InGa3Al3Sb7 (P1), neutral Sb vacancy (site 4 of 7), 28-atom cell, from the pure elements / HSE06 hybrid DFT (remark: doubtful: it includes the strain energy of another functional's geometry) / formation energy 3.42 eV
WSSe (No. 62), nanosheet, 1 layer / rev-vdW-DF2 / mean electron effective mass 0.31 electron masses